Simulation summary

Formula; Space group; System; Method; Electron affinity [eV]
CuPt-ordered GaP₀.₅As₀.₅; R3m; (112̄0) slab, 5.9 Å thick; GGA-PBEsol; 5.0
In₂Al₃P₄Sb; Cm; (010) slab, 4.1 Å thick; r²SCAN; 3.5
NaCd₂InS₄; I4̄2m; (100) slab, 6.0 Å thick; HISS; 3.8
CrAlSe3; P21/m; sheet, 2 layers; HISS; 4.5
Li₂TlCl₃; Immm; (010) slab, 12.8 Å thick; vdW-DF-C09; 2.7
LaInO3; P21/m; (010) surface, 8.2 Å film; TASK; 1.1
Cd₃ZnS₃Te; P3m1; (112̄0) slab, 6.2 Å thick; HSE; 3.5
Ca₃Ga₂O₆; I4/mmm; (101) slab, 7.4 Å thick; r2SCAN+D3(BJ)-ATM; 3.1
BaSbAsO₆; P312; (112̄0) slab, 5.1 Å thick; BEEF-vdW; 4.6
HfMoO₄; I4₁/amd; (110) slab, 7.0 Å thick; HSE; 2.1
Hf3Ti2S5Se5; Cm; sheet, 1 layer; optB88-vdW; 5.6
MgCd2Zn2S5; Cm; (010) surface, 7.9 Å film; r²SCAN; 3.7